First-principles data

Formula; Case; Theory; Remark; Vertical excitation energy from the defect level to the CBM, initial charge state -4 [eV]
m-hafnium(IV) oxide; C in an interstitial position (C_i), total spin moment of 1 μB in the -3 charge state and 0 μB in the -4 charge state, with a metastable structure in the -4 charge state; r²SCAN; "one charge is never the lowest (negative U); the same atoms are lower as another defect; such energies were too low in their lab check"; 2.34